According to revPBE, ScAuC (P63mc) has a computed direct gap E_g,dir of 0.430 eV.

At the r2SCAN level, rock-salt LaSb (Fm-3m) (-3% biaxial strain in the (001) plane, other dimensions held) shows a N(E) within ~0.2 eV of E_F of 0.095 states/eV per atom, an E(ε) − E(0) of 32.86 meV atom⁻¹ and an avg. in-plane stress (+ = tension) of -5.394 GPa.

According to r2SCAN, Na (Im-3m) (at 4 GPa) has a dimensionless electron–phonon coupling λ_el-ph of 0.103 and an electronic mean free path at T = 300 K of 61.50 nm. In the lab, Na (Im-3m) at ambient pressure shows an electron–phonon coupling constant of 0.16 (empirical, from tunnelling, Tc and specific heat).

According to r2SCAN, AlB2-type B₂Nb (pressurized to 2 GPa) has a room-temperature resistivity of 9 μΩ·cm. In experiments on B2Nb (C32, hexagonal, P6/mmm) at ambient pressure, the resistivity is 12 μΩ cm.

At the PBEsol level, AgPt (R3̄m) (in the unit cell of PtCu) shows a N(E) within ~0.2 eV of E_F of 0.367 states/eV per atom, a mean magnitude of the group velocity on the Fermi surface of 8.480 10⁵ m/s, an unscreened plasma energy averaged over polarisation directions of 7.558 eV, an ab-plane unscreened plasma frequency of 8.404 eV, a free-carrier plasma energy in the c direction of 5.487 eV and a ⟨ρλ⟩ (orientational average) of 8.233 10⁻¹⁶ Ω m².

At the rev-vdW-DF2 level, AlBN₂ (Pmc2₁) (remark: doubtful: it includes the strain energy of another functional's geometry) shows an excess enthalpy over a mechanical mixture of P63mc AlN and P63mc BN of 249.0 meV atom⁻¹.

According to PBE, InN₂Sc (R3̄m) has a hole conductivity effective mass (directional harmonic mean) of 0.415 m₀.

According to LDA, Cu₂InTi (Fm3̄m) (in the unit cell of TiCu₂Al) has a bulk modulus of 232 GPa.